AlN, H–Ti defect pair (H<sub>i</sub>–Ti<sub>Al</sub>), charge +1, spin 1/2, about Cs symmetry, nucleus: Al with 4 N at 1.88 to 1.90 Å, 3.21 Å from the atom with the most spin / r2SCAN on HSE06 geometries (remark: this charge is never the stable one) / ²⁷Al nuclear quadrupole coupling constant (NQCC): -1.56 MHz / net unpaired spin inside the atomic Voronoi polyhedron: 0.009 electrons
sapphire (Al<sub>2</sub>O<sub>3</sub>), Y–C defect pair (Y<sub>Al</sub>–C<sub>O</sub>), charge +1, spin 1/2, about C1 symmetry, nucleus: Al with 6 O at 1.84 to 1.97 Å, 2.88 Å from the atom with the most spin / r2SCAN on HSE06 geometries (remark: a lower, rearranged state exists) / ²⁷Al nuclear quadrupole coupling constant (NQCC): 4.14 MHz / net unpaired spin inside the atomic Voronoi polyhedron: 0.006 electrons